Y4GeBiSe2 in Cmmm | DFT-PBEsol | calculated band gap 0.00 eV
tetragonal AlSr2NbO6 in P4/mmm | DFT-PBEsol | volume 12.0 Å³ per atom
tetragonal Cu2NiSn in P4/mmm | DFT (r2SCAN) | lowest optical phonon at the zone centre (negative if imaginary) 122.5 cm⁻¹
monoclinic InGa4As5 in Cm | hybrid DFT (HSE06) | lattice constant a 13.51 Å | lattice constant b 4.071 Å | lattice constant c 9.984 Å | density 5.335 g/cm³ | mean distance to the nearest neighbour 2.473 Å | β of the conventional cell 119.4 °
NiPtSi2 in Pmc21, on the lattice of IrPtSi2 | DFT-PBEsol | density of states within about 0.2 eV of the Fermi level 0.284 states/eV per atom | shear modulus (Hill average) 68.44 GPa | Young's modulus (Hill average) 173.0 GPa | Poisson's ratio (Hill average) 0.264 | longitudinal speed of sound in a polycrystal 4.900 km/s | transverse speed of sound in a polycrystal 2.775 km/s
orthorhombic InSbS3 in Cmc2_1 | rev-vdW-DF2 | formation energy -0.49 eV per atom
monoclinic SrCaP4 in C2, pressurized to 1 GPa | DFT (r2SCAN) | lattice constant a 6.702 Å | lattice constant b 5.473 Å | lattice constant c 7.488 Å | density 3.173 g/cm³ | mean distance to the nearest neighbour 2.438 Å | shortest distance from Ca to its first shell of neighbours 2.850 Å
tetragonal La2Rh4PtBi3 in P-4m2 | HISS | calculated band gap 0.00 eV
rhombohedral KIrTe2 in R-3m | MACE-MPA-0 (machine-learned potential) | volume 28.6 Å³ per atom
tetragonal BiOBr in P4/nmm | r2SCAN+D3(BJ) | electron effective mass 0.37 electron masses
tetragonal Ta5WCo4 in P4/mmm, using the Ta5WMo4 cell parameters | PBEsol+SOC | magnetic moment 0.66 μB per atom
tetragonal Ca2Sr2SiGe in P-4m2 | M06 | calculated smallest direct gap 1.715 eV